Computed values

beryllium-doped BP with a dopant concentration of 10^18 cm⁻³, annealed at 700 °C after growth at 900 °C, an anion share of 0.5 and a hydrogen partial pressure of 10^−1 bar was studied in r2SCAN (remark: in holes, at the solubility limit), where its log₁₀ of the upper limit on doping in cm⁻³ equals 18.38.